compound	space group	system	method	remark	result
ruthenium (Ru)	P6_3/mmc, hexagonal	under [2-1-10] uniaxial compressive stress	DFT-r2SCAN	-	transverse strain (along [0001], at 12% compressive strain) 3.0 %
beta-gallium(III) oxide	-	Mn interstitial, Δμ_i = 0 for all elements, relative to the elemental phases	rev-vdW-DF2 with HSE06 band edges	a lower state may be missing; an unsure finite-size correction; not checked against measurements	formation energy with Fermi level in mid gap 0.68 eV; most stable charge with Fermi level in mid gap 4 e